{"formula": "amorphous InGaZnO4 cooled from the melt at 270 K/ps", "case": "Ga atom (bonded to 4 O; 2.46 Å from the defect) at interstitial H (charge -1; as a hydroxyl; nearest metals Ga at 2.5 Å, In at 2.7 Å, Zn at 3.0 Å, In at 3.4 Å and In at 3.5 Å)", "xc": "r²SCAN", "remark": "such values missed their lab check; a learned potential made the glass; it may ionize in a larger cell; metals trap two of the electrons, and in HSE06 such forms are almost never as stable as charge +1", "⁷¹Ga quadrupole coupling constant (C_Q) [MHz]": -15.0, "quadrupolar asymmetry parameter η_Q": 0.34}